First-principles data

Crystal & Symmetry & System & Theory & 300 K resistivity of 8-nm-wide square nanowires from r2SCAN, corrected for spin-orbit interaction where applicable [micro-ohm cm] \\
\hline
Sc3CoGa11 & P4/mmm & spin-orbit: if heavy & DFT (r2SCAN) & 25.4 \\
ScTiCN & P4/mmm & spin-orbit: if heavy & DFT (r2SCAN) & 79.8 \\